harmonic transition-state theory on optB88-vdW//rev-vdW-DF2 run on the reaction CH3NCH2* → CH3NCH* + H* on Al-terminated Al3Ti(110) (remark: the same calculation in rev-vdW-DF2 missed its lab check on barriers) finished: log10 of the forward rate constant in s⁻¹ (200 °C) = 8.5, log10 of the forward rate constant in s⁻¹ (300 °C) = 9.3, log10 of the forward rate constant in s⁻¹ (400 °C) = 9.9, log10 of the backward rate constant in s⁻¹ (300 °C, per site at unit coverages) = 9.8, log10 of the reaction probability per collision from the gas (300 °C) = 0.0
harmonic transition-state theory on RPBE//rev-vdW-DF2 run on the reaction Ti(HBr)(NH)Br* → Ti(NH)Br* + HBr* on N/Ti-terminated TiN(100) (remark: freeing the products takes more than this barrier; a reactant or product has no intact minimum) finished: log10 of the forward rate constant in s⁻¹ (200 °C) = 11.0, log10 of the forward rate constant in s⁻¹ (300 °C) = 11.3, log10 of the forward rate constant in s⁻¹ (400 °C) = 11.5
harmonic transition-state theory on optB88-vdW//rev-vdW-DF2 run on the reaction AlH(CH3)F* → AlH(CH3)* + F* on Al-terminated γ-TiAl(110) (remark: the same calculation in rev-vdW-DF2 missed its lab check on barriers) finished: log10 of the forward rate constant in s⁻¹ (200 °C) = 7.8, log10 of the forward rate constant in s⁻¹ (300 °C) = 8.7, log10 of the forward rate constant in s⁻¹ (400 °C) = 9.3, log10 of the backward rate constant in s⁻¹ (300 °C, per site at unit coverages) = 11.7, log10 of the reaction probability per collision from the gas (300 °C) = 0.0
harmonic transition-state theory on r2SCAN+rVV10//rev-vdW-DF2 run on the reaction Al(acac)(CH3)* → Al(acac)* + CH3* on Al/Co-terminated CoAl(110), acac: acetylacetonate (remark: the same calculation in rev-vdW-DF2 missed its lab check on barriers; the program warned about an electronic state; the slab's lower magnetic state isn't used) finished: log10 of the forward rate constant in s⁻¹ (200 °C) = 8.5, log10 of the forward rate constant in s⁻¹ (300 °C) = 9.5, log10 of the forward rate constant in s⁻¹ (400 °C) = 10.3
harmonic transition-state theory on rev-vdW-DF2 run on Ni(NO)* ⟶ Ni* + NO* dissociation on the Si-terminated (111) facet of NiSi₂ (remark: this method missed its lab check on barriers) finished: log10 of the forward rate constant in s⁻¹ (200 °C) = 6.1, log10 of the forward rate constant in s⁻¹ (300 °C) = 7.0, log10 of the forward rate constant in s⁻¹ (400 °C) = 7.6
harmonic transition-state theory on r2SCAN+rVV10//rev-vdW-DF2 run on the reaction SiO* → O* + Si* on Al-terminated θ-CuAl2(001) (remark: the same calculation in rev-vdW-DF2 missed its lab check on barriers) finished: log10 of the forward rate constant in s⁻¹ (200 °C) = 7.4, log10 of the forward rate constant in s⁻¹ (300 °C) = 8.4, log10 of the forward rate constant in s⁻¹ (400 °C) = 9.1, log10 of the backward rate constant in s⁻¹ (300 °C, per site at unit coverages) = -3.8, log10 of the reaction probability per collision from the gas (300 °C) = 0.0
harmonic transition-state theory on rev-vdW-DF2 run on cleavage of adsorbed SiBr₂Cl into adsorbed SiBr₂ and one Cl adatom on the Si-terminated (021) face of TiSi₂ in the C49 structure (lattice constants ordered a < c < b) (remark: this method missed its lab check on barriers; the saddle has no imaginary mode on a rigid slab; the barrier may be too low, as DFT didn't follow the whole path) finished: log10 of the forward rate constant in s⁻¹ (200 °C) = 9.1, log10 of the forward rate constant in s⁻¹ (300 °C) = 9.7, log10 of the forward rate constant in s⁻¹ (400 °C) = 10.1, log10 of the backward rate constant in s⁻¹ (300 °C, per site at unit coverages) = 4.1
harmonic transition-state theory on optB88-vdW//rev-vdW-DF2 run on decomposition CH₂N(CH)CHC* → CH₂N(C)CHC* + H* over Ni-terminated δ-Ni₂Si(100), indexed with b < a < c (remark: the same calculation in rev-vdW-DF2 missed its lab check on barriers) finished: log10 of the forward rate constant in s⁻¹ (200 °C) = 5.8, log10 of the forward rate constant in s⁻¹ (300 °C) = 7.1, log10 of the forward rate constant in s⁻¹ (400 °C) = 8.0, log10 of the backward rate constant in s⁻¹ (300 °C, per site at unit coverages) = 10.3
harmonic transition-state theory on rev-vdW-DF2 run on reaction Ni(acac)2* → Ni(CH3C(O)CC(CH3)O)(acac)* + H* on Al/Ni-terminated NiAl(110), acac: acetylacetonate (remark: this method missed its lab check on barriers; a much lower path may exist) finished: log10 of the forward rate constant in s⁻¹ (200 °C) = -6.4, log10 of the forward rate constant in s⁻¹ (300 °C) = -3.3, log10 of the forward rate constant in s⁻¹ (400 °C) = -1.2, log10 of the backward rate constant in s⁻¹ (300 °C, per site at unit coverages) = -11.2, log10 of the reaction probability per collision from the gas (300 °C) = -5.7
harmonic transition-state theory on RPBE//rev-vdW-DF2 run on H–O bond scission of OH* to H* + O* over Ru(0001) finished: log10 of the forward rate constant in s⁻¹ (200 °C) = 4.2, log10 of the forward rate constant in s⁻¹ (300 °C) = 5.7, log10 of the forward rate constant in s⁻¹ (400 °C) = 6.8, log10 of the backward rate constant in s⁻¹ (300 °C, per site at unit coverages) = -0.5
harmonic transition-state theory on r2SCAN+rVV10//rev-vdW-DF2 run on CHCC* → CH* + C2* on Co/Si-terminated CoSi₂(110) (remark: the same calculation in rev-vdW-DF2 missed its lab check on barriers) finished: log10 of the forward rate constant in s⁻¹ (200 °C) = -5.1, log10 of the forward rate constant in s⁻¹ (300 °C) = -2.0, log10 of the forward rate constant in s⁻¹ (400 °C) = 0.3, log10 of the backward rate constant in s⁻¹ (300 °C, per site at unit coverages) = 0.6
harmonic transition-state theory on optB88-vdW//rev-vdW-DF2 run on reaction Ir(acac)2* → Ir(acac)* + acac* on Al/Ir-terminated IrAl(110), acac: acetylacetonate (remark: the same calculation in rev-vdW-DF2 missed its lab check on barriers; DFT didn't follow the whole path) finished: log10 of the forward rate constant in s⁻¹ (200 °C) = -2.4, log10 of the forward rate constant in s⁻¹ (300 °C) = 0.6, log10 of the forward rate constant in s⁻¹ (400 °C) = 2.7, log10 of the backward rate constant in s⁻¹ (300 °C, per site at unit coverages) = -2.8